According to r2SCAN+U, Fr2LiMn3F12 (R-3) has a formation energy per atom of -2.96 eV/atom.